{"formula": "3C-SiC", "sg": "F-43m", "case": "O on C's site next to a vacancy of C, 3C polytype, charge +1, spin 1/2, about Cs symmetry, nucleus: Si with 3 C at 1.87 to 1.91 Å and 1 Si at 2.63 Å, with the most spin, mean of 2 alike", "xc": "DFT-HSE06", "remark": "the isotropic part lacks core polarization", "principal ²⁹Si hyperfine value (smallest in size) [MHz]": -187, "principal ²⁹Si hyperfine value (middle in size) [MHz]": -190, "principal ²⁹Si hyperfine value (largest in size) [MHz]": -277}
{"formula": "Si", "case": "S_Si–B_Si complex, charge 0, spin 1/2, about C3v symmetry, nucleus: Si with 4 Si at 2.36 Å, 9.33 Å from the atom with the most spin, mean of 3 alike", "xc": "DFT-HSE06", "remark": "probably depends on the cell's size; rough, as it's sensitive to the k-mesh; the isotropic part lacks core polarization", "principal ²⁹Si hyperfine value (smallest in size) [MHz]": -16.6, "principal ²⁹Si hyperfine value (middle in size) [MHz]": -16.9, "principal ²⁹Si hyperfine value (largest in size) [MHz]": -17.2}
{"formula": "beta-Si3N4", "sg": "P6_3/m, #176", "case": "Vac_N defect, charge 0, spin 1/2, on the N site with 3 Si at a mean 1.73 Å, about Cs symmetry, nucleus: Si with 3 N at 1.73 to 1.74 Å, with the most spin", "xc": "DFT-HSE06", "remark": "the isotropic part lacks core polarization", "principal ²⁹Si hyperfine value (smallest in size) [MHz]": -746, "principal ²⁹Si hyperfine value (middle in size) [MHz]": -747, "principal ²⁹Si hyperfine value (largest in size) [MHz]": -895}
{"formula": "alpha-quartz SiO2", "sg": "P3_221, #154", "case": "O_i–H_i complex, charge 0, spin 1/2, about C1 symmetry, nucleus: Si with 4 O at 1.60 to 1.61 Å, 2.9 Å from the atom with the most spin", "xc": "DFT-HSE06", "remark": "the isotropic part lacks core polarization", "principal ²⁹Si hyperfine value (smallest in size) [MHz]": 1.01, "principal ²⁹Si hyperfine value (middle in size) [MHz]": 2.57, "principal ²⁹Si hyperfine value (largest in size) [MHz]": 2.75}